Relaxed structures from a DFT study of the reaction N-Zr(C5H5)(NH2)(NMe2)* + NH3 → N-Zr(C5H5)(NH2)2* + HNMe2 (co-reactant's ligand exchange; following N-H* + ZrCp(NMe2)3 → N-Zr(C5H5)(NMe2)2* + HNMe2 and then N-Zr(C5H5)(NMe2)2* + NH3 → N-Zr(C5H5)(NH2)(NMe2)* + HNMe2; the grafted Zr is bonded to one NH of the surface) on β-Si3N4(0001) with 6.0 NH2 and 6.0 NH per nm²

They can include metastable forms, forms that only their symmetry keeps from distorting, and reference structures, such as a clean host or a free molecule. Many lattices were held, and may come from another functional. Learned potentials proposed many of the starting structures, and made any amorphous part.

A slab (7 C, 57 H, 71 N, 45 Si and 1 Zr atoms), relaxed in r2SCAN+rVV10 with the first 60 atoms held:
181
Lattice="13.1581 0 0 -6.5791 11.3953 0 0 0 27.5" pbc="T T F"
H 10.907 0.976 6
H 6.859 1.361 6
H 1.971 1.461 6
H 4.328 4.775 6
H 0.28 5.159 6
H 8.55 5.26 6
H -2.251 8.573 6
H 6.859 8.958 6
H 1.971 9.058 6
H 4.546 1.866 6.36
H -0.657 2.727 6.36
H 9.269 3.005 6.359
H -2.033 5.664 6.36
H 5.922 6.525 6.36
H 2.689 6.803 6.359
H 4.546 9.463 6.36
H -0.657 10.323 6.36
H -3.89 10.602 6.359
N 8.772 0 7.197
Si 10.487 0.212 7.197
Si 7.731 1.379 7.197
Si 1.52 2.207 7.197
N -0.203 2.392 7.197
N 4.609 2.426 7.197
N 8.752 2.779 7.197
N 2.193 3.798 7.197
Si 3.908 4.011 7.197
Si 1.152 5.177 7.197
Si 8.099 6.006 7.197
N -1.97 6.225 7.197
N 6.376 6.191 7.197
N 2.173 6.577 7.197
N -4.386 7.597 7.197
Si -2.672 7.809 7.197
Si 7.731 8.975 7.197
Si 1.52 9.804 7.197
N -0.203 9.989 7.197
N 4.609 10.023 7.197
N -4.406 10.375 7.197
N 4.386 0 8.649
N 10.985 1.02 8.649
N 1.97 1.372 8.649
N 6.783 1.406 8.649
Si 5.059 1.591 8.649
Si -1.152 2.42 8.649
Si 9.251 3.586 8.649
N -2.193 3.799 8.649
N 4.406 4.818 8.649
N 0.203 5.205 8.649
N 8.549 5.171 8.649
Si -1.52 5.389 8.649
Si 5.427 6.218 8.649
Si 2.672 7.384 8.649
N 4.386 7.597 8.649
N -2.173 8.617 8.649
N 1.97 8.969 8.649
N 6.782 9.003 8.649
Si 5.059 9.188 8.649
Si -1.152 10.017 8.649
Si -3.908 11.183 8.649
N 8.773 0 10.132
Si 10.494 0.201 10.101
Si 7.738 1.389 10.102
Si 1.506 2.209 10.1
N -0.22 2.393 10.095
N 4.618 2.413 10.094
N 8.759 2.792 10.095
N 2.192 3.8 10.13
Si 3.913 3.999 10.101
Si 1.157 5.19 10.104
Si 8.085 6.006 10.101
N -1.965 6.21 10.093
N 6.361 6.191 10.094
N 2.181 6.59 10.093
N -4.387 7.596 10.134
Si -2.665 7.796 10.1
Si 7.738 8.987 10.102
Si 1.506 9.804 10.103
N -0.219 9.988 10.094
N 4.618 10.011 10.093
N -4.398 10.388 10.093
N 10.992 1.003 11.556
N 1.952 1.376 11.55
N 6.795 1.418 11.556
Si 5.074 1.584 11.555
Si -1.161 2.409 11.559
Si 9.244 3.599 11.557
N 4.416 4.801 11.555
N 0.214 5.223 11.558
N 8.525 5.172 11.559
Si -1.504 5.385 11.553
Si 5.414 6.209 11.553
Si 2.666 7.398 11.554
N 4.385 7.598 11.643
N -2.167 8.598 11.553
N 1.952 8.971 11.556
N 6.793 9.019 11.555
Si 5.073 9.184 11.553
Si -1.163 10.004 11.555
Si -3.913 11.199 11.554
N -2.194 11.393 11.645
N 10.964 3.798 11.651
N -0.152 2.422 12.941
N 4.56 2.445 12.935
N 8.757 2.718 12.94
N -2.049 6.245 12.935
N 6.412 6.226 12.941
N 2.18 6.516 12.931
N -0.157 10.014 12.936
N 4.559 10.045 12.936
N -4.409 10.326 12.937
Si 10.473 0.222 13.014
Si 7.722 1.357 13.019
Si 1.547 2.208 13.016
Si 3.899 4.02 13.012
Si 1.143 5.157 13.034
Si 8.105 6.012 13.016
Si -2.695 7.832 13.013
Si 7.717 8.968 13.019
Si 1.536 9.798 13.022
N 2.198 3.799 13.168
N 8.762 7.601 13.183
N 2.192 11.39 13.182
H 4.117 1.816 13.61
H 9.52 2.663 13.616
H -0.488 3.098 13.627
H -2.534 5.61 13.574
H 2.917 6.508 13.634
H 6.081 6.92 13.614
H 4.133 9.41 13.613
H -3.652 10.285 13.621
H -0.492 10.699 13.616
H -0.641 5.792 14.222
N 10.929 1.123 14.421
N 6.718 1.286 14.422
N 2.132 1.402 14.423
N 4.366 4.882 14.448
N 0.151 5.176 14.435
N 8.669 5.173 14.424
N -2.249 8.748 14.405
N 6.715 8.893 14.426
N 2.098 8.976 14.433
H 11.921 1.301 14.523
H 6.029 2.016 14.542
H 8.37 4.21 14.52
H 5.355 5.1 14.501
H -1.267 8.958 14.53
H 1.817 0.454 14.582
H 1.791 8.03 14.623
H 6.044 9.639 14.555
H 2.008 1.987 15.247
H 10.535 0.76 15.281
H 7.206 1.084 15.284
H 4.08 4.374 15.28
H 8.529 5.685 15.287
H -2.689 8.474 15.273
H 7.213 8.69 15.283
H 2.086 9.536 15.276
H 3.096 6.121 15.921
H -2.271 6.318 15.853
H -0.726 2.516 16.344
Zr 0.635 5.134 16.445
H 0.442 1.22 16.613
N 2.377 6.196 16.642
C -1.672 6.21 16.747
H -0.517 8.114 16.831
C 0.108 2.203 16.984
N 1.176 3.184 16.956
H 2.632 6.948 17.267
C -0.751 7.149 17.261
H 2.731 1.82 17.416
H -2.227 4.165 17.435
C -1.64 5.063 17.578
C 2.294 2.766 17.779
H 3.076 3.529 17.773
H -0.288 2.048 18.004
C -0.146 6.58 18.409
C -0.701 5.294 18.61
H 1.994 2.595 18.828
H 0.614 7.044 19.023
H -0.438 4.601 19.398

A slab (7 C, 57 H, 71 N, 45 Si and 1 Zr atoms), relaxed in r2SCAN+rVV10 with the first 60 atoms held:
181
Lattice="13.1581 0 0 -6.5791 11.3953 0 0 0 27.5" pbc="T T F"
H 10.907 0.976 6
H 6.859 1.361 6
H 1.971 1.461 6
H 4.328 4.775 6
H 0.28 5.159 6
H 8.55 5.26 6
H -2.251 8.573 6
H 6.859 8.958 6
H 1.971 9.058 6
H 4.546 1.866 6.36
H -0.657 2.727 6.36
H 9.269 3.005 6.359
H -2.033 5.664 6.36
H 5.922 6.525 6.36
H 2.689 6.803 6.359
H 4.546 9.463 6.36
H -0.657 10.323 6.36
H -3.89 10.602 6.359
N 8.772 0 7.197
Si 10.487 0.212 7.197
Si 7.731 1.379 7.197
Si 1.52 2.207 7.197
N -0.203 2.392 7.197
N 4.609 2.426 7.197
N 8.752 2.779 7.197
N 2.193 3.798 7.197
Si 3.908 4.011 7.197
Si 1.152 5.177 7.197
Si 8.099 6.006 7.197
N -1.97 6.225 7.197
N 6.376 6.191 7.197
N 2.173 6.577 7.197
N -4.386 7.597 7.197
Si -2.672 7.809 7.197
Si 7.731 8.975 7.197
Si 1.52 9.804 7.197
N -0.203 9.989 7.197
N 4.609 10.023 7.197
N -4.406 10.375 7.197
N 4.386 0 8.649
N 10.985 1.02 8.649
N 1.97 1.372 8.649
N 6.783 1.406 8.649
Si 5.059 1.591 8.649
Si -1.152 2.42 8.649
Si 9.251 3.586 8.649
N -2.193 3.799 8.649
N 4.406 4.818 8.649
N 0.203 5.205 8.649
N 8.549 5.171 8.649
Si -1.52 5.389 8.649
Si 5.427 6.218 8.649
Si 2.672 7.384 8.649
N 4.386 7.597 8.649
N -2.173 8.617 8.649
N 1.97 8.969 8.649
N 6.782 9.003 8.649
Si 5.059 9.188 8.649
Si -1.152 10.017 8.649
Si -3.908 11.183 8.649
N 8.773 -0.001 10.133
Si 10.494 0.2 10.101
Si 7.738 1.388 10.101
Si 1.506 2.209 10.101
N -0.22 2.392 10.096
N 4.615 2.413 10.093
N 8.76 2.79 10.093
N 2.19 3.799 10.128
Si 3.911 3.999 10.1
Si 1.157 5.191 10.106
Si 8.085 6.007 10.1
N -1.964 6.21 10.094
N 6.362 6.191 10.093
N 2.181 6.591 10.091
N -4.385 7.597 10.133
Si -2.664 7.797 10.101
Si 7.739 8.988 10.102
Si 1.505 9.804 10.102
N -0.22 9.989 10.095
N 4.619 10.011 10.094
N -4.398 10.39 10.096
N 4.413 4.799 11.55
Si 2.674 7.401 11.549
N 4.384 0.003 11.65
N 10.993 1 11.557
N 1.947 1.376 11.556
N 6.795 1.418 11.555
Si 5.075 1.591 11.556
Si -1.163 2.407 11.557
Si 9.244 3.599 11.553
N 10.964 3.796 11.649
N 0.216 5.231 11.564
N 8.528 5.172 11.554
Si -1.503 5.383 11.552
Si 5.414 6.203 11.553
N 4.391 7.599 11.638
N -2.164 8.597 11.558
N 1.951 8.972 11.556
N 6.797 9.019 11.556
Si 5.078 9.184 11.553
Si -1.164 10.009 11.556
Si -3.915 11.2 11.56
N -0.155 2.429 12.941
N 4.573 2.461 12.938
N 8.755 2.72 12.936
N -2.052 6.232 12.937
N 6.413 6.208 12.939
N 2.203 6.522 12.928
N -0.158 10.025 12.937
N 4.56 10.044 12.937
N -4.405 10.319 12.941
Si 10.474 0.221 13.016
Si 7.721 1.36 13.018
Si 1.543 2.219 13.018
Si 3.9 4.031 13.019
Si 1.156 5.175 13.037
Si 8.104 6.006 13.013
Si -2.691 7.823 13.016
Si 7.721 8.959 13.021
Si 1.536 9.802 13.019
N 2.196 3.803 13.164
N 8.765 7.592 13.181
N 2.191 11.392 13.186
H 4.156 1.829 13.622
H 9.521 2.657 13.608
H -0.496 3.101 13.627
H -2.555 5.603 13.569
H 2.975 6.461 13.594
H 6.067 6.874 13.63
H 4.137 9.408 13.614
H -3.651 10.277 13.629
H -0.489 10.715 13.613
H -0.667 5.776 14.194
N 10.926 1.13 14.415
N 6.721 1.294 14.426
N 2.107 1.392 14.42
N 4.295 4.927 14.431
N 8.675 5.165 14.419
N 0.187 5.251 14.448
N -2.229 8.719 14.42
N 6.718 8.885 14.427
N 2.091 8.958 14.419
H 11.914 1.322 14.525
H 8.348 4.214 14.535
H 1.846 7.982 14.516
H -1.243 8.947 14.477
H 1.81 0.443 14.597
H 6.053 2.042 14.557
H 6.044 9.628 14.554
H 5.252 5.125 14.678
H 3.682 4.784 15.225
H 10.509 0.818 15.283
H 7.215 1.081 15.283
H 2.181 1.947 15.26
H 8.571 5.694 15.276
H -2.542 8.301 15.287
H 7.219 8.689 15.284
H 2.059 9.461 15.295
H 10.846 3.643 15.551
H 0.207 7.903 16.22
C -1.842 3.813 16.51
Zr 0.275 5.211 16.497
H -0.391 2.121 16.658
H 3.689 3.229 16.947
N 0.003 7.206 16.931
C -0.825 3.012 17.096
N 2.228 4.763 17.086
H 4.148 5.674 17.145
H 2.026 2.668 17.204
H -2.815 5.682 17.224
H 2.776 6.792 17.262
C -2.11 4.879 17.395
C 2.738 3.459 17.458
C 3.134 5.803 17.556
H -0.495 7.659 17.686
C -0.484 3.58 18.348
H 2.933 3.39 18.542
C -1.268 4.74 18.527
H 3.229 5.786 18.655
H 0.267 3.209 19.032
H -1.225 5.41 19.375

A slab (7 C, 57 H, 71 N, 45 Si and 1 Zr atoms), relaxed in r2SCAN+rVV10 with the first 60 atoms held:
181
Lattice="13.1581 0 0 -6.5791 11.3953 0 0 0 27.5" pbc="T T F"
H 10.907 0.976 6
H 6.859 1.361 6
H 1.971 1.461 6
H 4.328 4.775 6
H 0.28 5.159 6
H 8.55 5.26 6
H -2.251 8.573 6
H 6.859 8.958 6
H 1.971 9.058 6
H 4.546 1.866 6.36
H -0.657 2.727 6.36
H 9.269 3.005 6.359
H -2.033 5.664 6.36
H 5.922 6.525 6.36
H 2.689 6.803 6.359
H 4.546 9.463 6.36
H -0.657 10.323 6.36
H -3.89 10.602 6.359
N 8.772 0 7.197
Si 10.487 0.212 7.197
Si 7.731 1.379 7.197
Si 1.52 2.207 7.197
N -0.203 2.392 7.197
N 4.609 2.426 7.197
N 8.752 2.779 7.197
N 2.193 3.798 7.197
Si 3.908 4.011 7.197
Si 1.152 5.177 7.197
Si 8.099 6.006 7.197
N -1.97 6.225 7.197
N 6.376 6.191 7.197
N 2.173 6.577 7.197
N -4.386 7.597 7.197
Si -2.672 7.809 7.197
Si 7.731 8.975 7.197
Si 1.52 9.804 7.197
N -0.203 9.989 7.197
N 4.609 10.023 7.197
N -4.406 10.375 7.197
N 4.386 0 8.649
N 10.985 1.02 8.649
N 1.97 1.372 8.649
N 6.783 1.406 8.649
Si 5.059 1.591 8.649
Si -1.152 2.42 8.649
Si 9.251 3.586 8.649
N -2.193 3.799 8.649
N 4.406 4.818 8.649
N 0.203 5.205 8.649
N 8.549 5.171 8.649
Si -1.52 5.389 8.649
Si 5.427 6.218 8.649
Si 2.672 7.384 8.649
N 4.386 7.597 8.649
N -2.173 8.617 8.649
N 1.97 8.969 8.649
N 6.782 9.003 8.649
Si 5.059 9.188 8.649
Si -1.152 10.017 8.649
Si -3.908 11.183 8.649
N 8.773 0.002 10.132
Si 10.494 0.202 10.1
Si 7.737 1.391 10.102
Si 1.506 2.209 10.1
N -0.22 2.391 10.095
N 4.618 2.413 10.095
N 8.76 2.792 10.095
N 2.191 3.798 10.123
Si 3.911 3.999 10.1
Si 1.156 5.186 10.106
Si 8.085 6.007 10.1
N -1.962 6.21 10.095
N 6.361 6.191 10.092
N 2.18 6.589 10.098
N -4.386 7.597 10.134
Si -2.664 7.796 10.1
Si 7.739 8.989 10.101
Si 1.507 9.807 10.101
N -0.218 9.99 10.094
N 4.617 10.011 10.093
N -4.398 10.39 10.095
N 4.408 4.802 11.548
N 4.384 0.003 11.648
N 10.994 1.003 11.554
N 1.953 1.38 11.553
N 6.795 1.419 11.557
Si 5.074 1.591 11.559
Si -1.158 2.411 11.559
Si 9.247 3.6 11.556
N 0.216 5.214 11.561
N 8.533 5.174 11.555
Si -1.501 5.386 11.556
Si 5.413 6.204 11.55
Si 2.668 7.402 11.553
N 4.386 7.598 11.647
N -2.166 8.6 11.552
N 1.958 8.979 11.556
N 6.794 9.022 11.554
Si 5.076 9.183 11.552
Si -1.166 10.009 11.552
Si -3.915 11.203 11.556
N -2.193 3.799 11.653
N -0.149 2.426 12.942
N 4.574 2.455 12.946
N 8.755 2.722 12.939
N -2.039 6.249 12.938
N 6.429 6.239 12.921
N 2.155 6.533 12.929
N -0.162 10.017 12.936
N 4.559 10.046 12.935
N -4.411 10.329 12.938
Si 10.471 0.223 13.008
Si 7.72 1.362 13.02
Si 1.551 2.216 13.02
Si 3.902 4.023 13.022
Si 1.138 5.16 13.046
Si 8.116 6.016 13.009
Si -2.688 7.834 13.015
Si 7.721 8.967 13.017
Si 1.529 9.806 13.015
N 2.2 3.81 13.157
N -4.389 7.604 13.183
N 2.191 11.392 13.18
H 4.136 1.83 13.627
H 9.52 2.663 13.614
H -0.487 3.103 13.628
H -2.513 5.616 13.587
H 6.094 6.91 13.613
H 4.162 9.407 13.622
H -3.654 10.285 13.622
H -0.489 10.714 13.609
H 2.66 6.803 13.763
H -0.62 5.799 14.282
N 10.922 1.128 14.408
N 6.724 1.279 14.427
N 2.131 1.404 14.424
N 8.671 5.178 14.423
N -2.25 8.754 14.406
N 6.717 8.893 14.427
N 2.06 8.978 14.449
H 11.912 1.319 14.502
H 8.38 4.213 14.517
N 4.486 4.755 14.481
H 5.502 4.778 14.47
N 0.176 5.181 14.467
H -1.276 8.999 14.516
H 1.817 0.455 14.574
H 6.027 1.999 14.57
H 4.204 5.723 14.601
H 6.069 9.659 14.561
H 1.586 8.121 14.707
H 10.533 0.782 15.276
H 7.213 1.056 15.284
H 2.018 1.978 15.257
H 8.516 5.69 15.283
H -2.672 8.469 15.279
H 7.228 8.696 15.279
H 2.121 9.589 15.254
H -2.229 6.255 16.019
H -0.987 2.654 16.206
H 3.3 5.214 16.248
H 0.039 1.222 16.383
Zr 0.682 5.05 16.49
H -0.346 8.119 16.51
N 2.581 5.746 16.746
C -0.225 2.19 16.844
C -1.537 6.266 16.852
N 0.932 3.049 16.979
C -0.544 7.24 17.108
H 3.023 6.474 17.288
H 2.266 1.489 17.492
H -0.693 1.969 17.82
C 1.92 2.468 17.864
H 2.789 3.125 17.946
H -2.052 4.38 17.924
C -1.439 5.269 17.853
C 0.172 6.84 18.261
C -0.384 5.624 18.726
H 1.004 7.366 18.707
H 1.517 2.299 18.877
H -0.043 5.052 19.578

A slab (7 C, 57 H, 71 N, 45 Si and 1 Zr atoms), relaxed in r2SCAN+rVV10 with the first 60 atoms held:
181
Lattice="13.1581 0 0 -6.5791 11.3953 0 0 0 27.5" pbc="T T F"
H 10.907 0.976 6
H 6.859 1.361 6
H 1.971 1.461 6
H 4.328 4.775 6
H 0.28 5.159 6
H 8.55 5.26 6
H -2.251 8.573 6
H 6.859 8.958 6
H 1.971 9.058 6
H 4.546 1.866 6.36
H -0.657 2.727 6.36
H 9.268 3.005 6.359
H -2.033 5.664 6.36
H 5.922 6.525 6.36
H 2.69 6.803 6.359
H 4.546 9.463 6.36
H -0.657 10.323 6.36
H -3.89 10.602 6.359
N 8.772 0 7.197
Si 10.487 0.212 7.197
Si 7.731 1.378 7.197
Si 1.52 2.207 7.197
N -0.203 2.392 7.197
N 4.609 2.426 7.197
N 8.752 2.779 7.197
N 2.193 3.798 7.197
Si 3.908 4.011 7.197
Si 1.152 5.177 7.197
Si 8.099 6.006 7.197
N -1.97 6.225 7.197
N 6.376 6.19 7.197
N 2.173 6.577 7.197
N -4.386 7.597 7.197
Si -2.672 7.809 7.197
Si 7.731 8.975 7.197
Si 1.52 9.804 7.197
N -0.203 9.989 7.197
N 4.609 10.023 7.197
N -4.406 10.375 7.197
N 4.386 0 8.649
N 10.985 1.02 8.649
N 1.97 1.372 8.649
N 6.782 1.406 8.649
Si 5.059 1.591 8.649
Si -1.152 2.42 8.649
Si 9.251 3.586 8.649
N -2.193 3.798 8.649
N 4.406 4.818 8.649
N 0.203 5.205 8.649
N 8.549 5.171 8.649
Si -1.52 5.39 8.649
Si 5.427 6.218 8.649
Si 2.672 7.384 8.649
N 4.386 7.597 8.649
N -2.173 8.617 8.649
N 1.97 8.969 8.649
N 6.782 9.003 8.649
Si 5.059 9.188 8.649
Si -1.152 10.017 8.649
Si -3.908 11.183 8.649
Si 10.494 0.2 10.102
Si 7.741 1.388 10.099
Si 1.504 2.208 10.102
N -0.22 2.39 10.096
N 4.615 2.414 10.092
N 8.76 2.792 10.094
N 2.19 3.798 10.13
Si 3.909 4 10.101
Si 1.156 5.19 10.108
Si 8.083 6.007 10.102
N -1.963 6.21 10.094
N 6.359 6.19 10.095
N 2.181 6.59 10.092
N -4.386 7.597 10.134
Si -2.665 7.796 10.101
Si 7.738 8.989 10.103
Si 1.506 9.804 10.101
N -0.219 9.989 10.094
N 4.619 10.011 10.094
N -4.397 10.39 10.095
N 2.194 11.394 10.13
Si 5.079 1.587 11.546
N 10.987 1.002 11.557
N 1.949 1.377 11.557
N 6.797 1.414 11.551
Si -1.163 2.406 11.557
Si 9.245 3.602 11.554
N 10.965 3.797 11.649
N 4.408 4.8 11.552
N 0.218 5.227 11.566
N 8.527 5.174 11.557
Si -1.5 5.383 11.555
Si 5.41 6.204 11.555
Si 2.67 7.399 11.552
N 4.388 7.6 11.641
N -2.167 8.597 11.557
N 1.951 8.972 11.554
N 6.795 9.023 11.557
Si 5.075 9.185 11.555
Si -1.163 10.006 11.555
Si -3.913 11.202 11.557
N 4.386 0.002 11.65
N -0.156 2.409 12.936
N 4.582 2.467 12.923
N 8.753 2.725 12.937
N -2.048 6.24 12.934
N 6.411 6.215 12.938
N 2.194 6.52 12.93
N -0.158 10.021 12.937
N 4.561 10.05 12.938
N -4.392 10.314 12.941
Si 10.477 0.227 13.023
Si 7.725 1.362 13.013
Si 1.539 2.217 13.024
Si 3.897 4.033 13.024
Si 1.147 5.171 13.047
Si 8.101 6.008 13.016
Si -2.695 7.822 13.013
Si 7.717 8.962 13.022
Si 1.537 9.805 13.015
N 8.77 -0.001 13.183
N 2.194 3.8 13.178
N 8.762 7.596 13.184
H 9.519 2.663 13.611
H -2.515 5.602 13.582
H 2.948 6.488 13.616
H 6.062 6.879 13.63
H 4.151 9.415 13.624
H -3.606 10.214 13.588
H -0.497 10.704 13.616
H 4.289 1.823 13.65
H -0.524 3.029 13.657
H -0.597 5.875 14.265
N 10.894 1.134 14.431
N 6.724 1.308 14.429
N 4.311 4.892 14.444
N 8.655 5.169 14.428
N -2.244 8.732 14.413
N 6.716 8.897 14.429
N 2.085 8.959 14.418
H 1.953 0.381 14.472
N 1.966 1.393 14.477
H 8.357 4.205 14.511
N 0.183 5.241 14.459
H 1.772 8.002 14.521
H -1.26 8.94 14.526
H 11.86 1.36 14.626
H 6.136 2.114 14.599
H 6.06 9.656 14.559
H 5.266 5.112 14.678
H 2.688 1.77 15.073
H 3.692 4.77 15.24
H 10.409 0.851 15.273
H 7.233 1.056 15.268
H 8.484 5.675 15.289
H -2.659 8.415 15.28
H 7.225 8.705 15.283
H 2.013 9.476 15.285
H -2.455 6.054 15.822
H 0.616 2.026 15.935
Zr 0.346 4.651 16.441
H 2.15 7.02 16.541
N 0.122 2.627 16.604
C -1.887 5.877 16.725
H 3.818 6.463 16.651
H -0.543 7.654 16.843
N 2.338 4.97 16.986
C 2.812 6.338 17.085
H -0.474 2.062 17.194
C -0.871 6.709 17.259
H 10.51 3.893 17.372
H 4.221 4.077 17.37
C -1.986 4.731 17.542
H 2.802 3.046 17.675
C 3.182 4.068 17.743
H 2.862 6.682 18.133
C -0.346 6.076 18.412
C -1.032 4.849 18.581
H 3.228 4.343 18.811
H 0.446 6.453 19.044
H -0.844 4.123 19.361

A slab (7 C, 60 H, 72 N, 45 Si and 1 Zr atoms), relaxed in r2SCAN+rVV10 with the first 60 atoms held:
185
Lattice="13.1581 0 0 -6.5791 11.3953 0 0 0 27.5" pbc="T T F"
H 10.907 0.976 6
H 6.859 1.361 6
H 1.971 1.461 6
H 4.328 4.775 6
H 0.28 5.159 6
H 8.55 5.26 6
H -2.251 8.573 6
H 6.859 8.958 6
H 1.971 9.058 6
H 4.546 1.866 6.36
H -0.657 2.727 6.36
H 9.268 3.005 6.359
H -2.033 5.664 6.36
H 5.922 6.525 6.36
H 2.69 6.803 6.359
H 4.546 9.463 6.36
H -0.657 10.323 6.36
H -3.89 10.602 6.359
N 8.772 0 7.197
Si 10.487 0.212 7.197
Si 7.731 1.378 7.197
Si 1.52 2.207 7.197
N -0.203 2.392 7.197
N 4.609 2.426 7.197
N 8.752 2.779 7.197
N 2.193 3.798 7.197
Si 3.908 4.011 7.197
Si 1.152 5.177 7.197
Si 8.099 6.006 7.197
N -1.97 6.225 7.197
N 6.376 6.19 7.197
N 2.173 6.577 7.197
N -4.386 7.597 7.197
Si -2.672 7.809 7.197
Si 7.731 8.975 7.197
Si 1.52 9.804 7.197
N -0.203 9.989 7.197
N 4.609 10.023 7.197
N -4.406 10.375 7.197
N 4.386 0 8.649
N 10.985 1.02 8.649
N 1.97 1.372 8.649
N 6.782 1.406 8.649
Si 5.059 1.591 8.649
Si -1.152 2.42 8.649
Si 9.251 3.586 8.649
N -2.193 3.798 8.649
N 4.406 4.818 8.649
N 0.203 5.205 8.649
N 8.549 5.171 8.649
Si -1.52 5.39 8.649
Si 5.427 6.218 8.649
Si 2.672 7.384 8.649
N 4.386 7.597 8.649
N -2.173 8.617 8.649
N 1.97 8.969 8.649
N 6.782 9.003 8.649
Si 5.059 9.188 8.649
Si -1.152 10.017 8.649
Si -3.908 11.183 8.649
N 8.773 0.002 10.132
Si 10.494 0.202 10.101
Si 7.737 1.39 10.101
Si 1.505 2.209 10.101
N -0.22 2.394 10.095
N 4.615 2.412 10.094
N 8.759 2.792 10.093
N 2.19 3.799 10.136
Si 3.912 3.998 10.102
Si 1.155 5.191 10.114
Si 8.083 6.007 10.1
N -1.96 6.209 10.097
N 6.361 6.193 10.091
N 2.18 6.59 10.094
N -4.385 7.597 10.134
Si -2.663 7.795 10.101
Si 7.739 8.987 10.101
Si 1.507 9.806 10.1
N -0.219 9.989 10.094
N 4.62 10.014 10.093
N -4.397 10.387 10.091
Si 5.41 6.211 11.548
N 4.386 -0.001 11.646
N 10.996 1.004 11.556
N 1.948 1.372 11.554
N 6.793 1.418 11.555
Si 5.073 1.588 11.557
Si -1.163 2.415 11.556
Si 9.243 3.602 11.554
N 4.415 4.8 11.55
N 0.222 5.227 11.58
N 8.525 5.174 11.554
Si -1.496 5.386 11.56
Si 2.668 7.401 11.553
N 4.386 7.603 11.636
N -2.163 8.594 11.557
N 1.955 8.975 11.551
N 6.795 9.021 11.554
Si 5.076 9.186 11.553
Si -1.162 10.004 11.556
Si -3.91 11.196 11.551
N 10.962 3.801 11.652
N -0.154 2.445 12.936
N 4.562 2.456 12.937
N 8.754 2.717 12.933
N -2.04 6.238 12.945
N 6.417 6.237 12.923
N 2.191 6.53 12.934
N -0.156 10.012 12.936
N 4.564 10.049 12.939
N -4.39 10.304 12.927
Si 10.477 0.226 13.014
Si 7.721 1.356 13.017
Si 1.541 2.21 13.014
Si 3.908 4.036 13.022
Si 8.101 6.01 13.01
Si -2.686 7.823 13.017
Si 7.722 8.956 13.015
Si 1.538 9.8 13.014
Si 1.149 5.181 13.072
N 2.202 3.799 13.191
N 8.77 7.593 13.187
N 2.195 11.392 13.18
H 4.146 1.828 13.627
H 9.52 2.652 13.604
H -0.477 3.136 13.614
H -2.541 5.609 13.578
H 2.926 6.536 13.64
H 6.067 6.9 13.615
H 4.136 9.412 13.613
H -3.621 10.248 13.596
H -0.498 10.681 13.626
H -0.625 5.768 14.29
H 1.79 0.347 14.399
N 10.925 1.145 14.412
N 2.064 1.322 14.402
N 6.723 1.286 14.427
N 4.367 4.939 14.413
N 8.643 5.155 14.405
N -2.242 8.733 14.417
N 6.723 8.896 14.424
N 2.099 8.981 14.427
H 11.91 1.342 14.534
H 8.345 4.193 14.5
N 0.21 5.209 14.503
H 6.05 9.641 14.549
H 6.054 2.032 14.561
H 5.345 5.14 14.562
H 1.72 8.066 14.642
H -1.261 8.91 14.583
H 10.915 3.86 15.244
H 2.08 9.575 15.246
H 10.489 0.847 15.275
H 7.222 1.075 15.282
H 1.831 1.762 15.286
H 2.2 3.643 15.311
H 3.855 4.761 15.268
H 8.574 5.652 15.282
H -2.73 8.485 15.267
H 7.219 8.692 15.282
C -2.002 4.193 16.242
H -2.538 6.348 16.18
N 2.027 3.873 16.29
Zr 0.385 5.102 16.601
C -2.169 5.503 16.746
H 0.437 9.097 16.753
H 2.662 3.338 16.87
H 2.705 8.251 16.886
H 2.989 6.534 17.105
N 0.952 7.07 17.087
H -0.921 8.021 17.09
H -1.204 2.343 17.192
C -1.451 3.394 17.269
C 0.122 8.22 17.346
C 2.334 7.357 17.41
C -1.725 5.516 18.091
C -1.295 4.211 18.415
H 0.156 8.532 18.409
H 2.486 7.546 18.493
H 2.517 5.032 18.675
N 1.546 4.77 18.812
H -1.718 6.371 18.754
H 1.53 3.821 19.172
H -0.928 3.885 19.379
H 1.165 5.381 19.527
